DFT-PBEsol predicts that a neutral Mg vacancy in MgCd2HgS4 in Pm (32-atom cell, from the pure elements) has a formation energy of 5.5 eV.
DFT (LDA) gives a neutral U monovacancy in UAsSb in P4/nmm (pure-element reservoirs, 24-atom supercell) (remark: doubtful: it includes the strain energy of another functional's geometry) a formation energy of 3.0 eV.
DFT-HSE06 gives neutral antisite Ag on the Pt sublattice in PtAgF₆ in R-3 (pure-element reservoirs, 32-atom supercell) (remark: doubtful: it includes the strain energy of another functional's geometry) a formation energy of 2.3 eV.
DFT-PBEsol gives a neutral O monovacancy (next to 2 Ti and 1 V) in Ti₄VO₈ in C2/m (pure-element reservoirs, 26-atom supercell) a formation energy of 5.3 eV.
DFT-HSE06 predicts that a neutral Au-on-Se antisite (next to 3 Au, 2 Ba and 1 Sc) in BaScAuSe3 in P21/m (24-atom cell, from the pure elements) (remark: doubtful: it includes the strain energy of another functional's geometry) has a formation energy of 2.2 eV.
rSCAN gives neutral antisite Al on the In sublattice (site 1 of 2) in ordered In₀.₇₅Al₀.₂₅As in R-3m (pure-element reservoirs, 32-atom supercell) (remark: doubtful: it includes the strain energy of another functional's geometry) a formation energy of -0.1 eV.
PET-MAD-S 1.6 (machine-learned potential) predicts that a neutral Al monovacancy in ScAlGe in P4/nmm (pure-element reservoirs, 24-atom supercell) has a formation energy of 0.7 eV.
DFT-HSE06 predicts that neutral antisite Sb on the Ca sublattice (9-fold site) in Ca₃Cu₂Mn₂Sb₄ in P-3m1 (pure-element reservoirs, 33-atom supercell) (remark: doubtful: it includes the strain energy of another functional's geometry) has a formation energy of 4.1 eV.
LAK predicts that neutral interstitial O in Zr₄C₂SbAs in P-6m2 (pure-element reservoirs, 32-atom supercell) (remark: doubtful: it includes the strain energy of another functional's geometry) has a formation energy of -1.9 eV.
optB88-vdW predicts that a neutral Au monovacancy (next to 6 Bi and 2 Rh) in RhAu₂Bi₄ in C2/m (pure-element reservoirs, 28-atom supercell) (remark: doubtful: it includes the strain energy of another functional's geometry) has a formation energy of -0.1 eV.
rev-vdW-DF2 gives a neutral S vacancy (site 2 of 4) in TaTi2SnS8 in C2/m (24-atom cell, from the pure elements) (remark: doubtful: it includes the strain energy of another functional's geometry) a formation energy of 2.8 eV.
rev-vdW-DF2 predicts that a neutral Y interstitial in YGaAl₂ in P4/mmm (pure-element reservoirs, 32-atom supercell) (remark: doubtful: it includes the strain energy of another functional's geometry) has a formation energy of 0.9 eV.
DFT-PBEsol gives a neutral Zr interstitial in ZrTiCSe in P-6m2 (pure-element reservoirs, 32-atom supercell) a formation energy of 8.1 eV.
DFT-PBEsol gives a neutral Mo vacancy (3-fold site) in Zr2Mo2C3 in R3m (28-atom cell, from the pure elements) a formation energy of 2.8 eV.
PET-OMat-S+D3(BJ) (machine-learned potential) predicts that a neutral Se vacancy (site 1 of 3) in In4Ga2Te3Se3 in P3m1 (36-atom cell, from the pure elements) has a formation energy of 2.4 eV.
optB88-vdW predicts that a neutral Pd monovacancy in CaY₂Pd in P4/mmm (pure-element reservoirs, 32-atom supercell) (remark: doubtful: it includes the strain energy of another functional's geometry) has a formation energy of 2.4 eV.